DFT results

According to MACE-MPA-0 (machine-learned potential), In2GaAlO6 [Cm] has a frequency of the lowest Γ-point optical mode (negative values denote imaginary frequencies) of 63.46 cm^-1. At the PBE level, Ba2Mn2Sb3Bi [I4mm] shows a frequency of the lowest Γ-point optical mode (negative values denote imaginary frequencies) of -50.05 cm^-1.